the reaction MoO2Cl2* + Al* → MoO2Cl* + AlCl* on Mo(321) was studied in r²SCAN+rVV10//rev-vdW-DF2 (remark: the same calculation in rev-vdW-DF2 missed its lab check; the barrier may be too low, as DFT didn't follow the whole path), where its activation barrier with respect to the separately adsorbed reactants equals 0.63 eV.

Within r²SCAN+rVV10//rev-vdW-DF2, *CH3C(O)O + *O → *CH2C(O)O + *OH on Ru(10-11) (remark: the same calculation in rev-vdW-DF2 missed its lab check) is found to have an activation barrier with respect to the separately adsorbed reactants of 1.43 eV.